[r²SCAN] WNF in I4₁/a: magnetic moment per atom = 0.00 μB per atom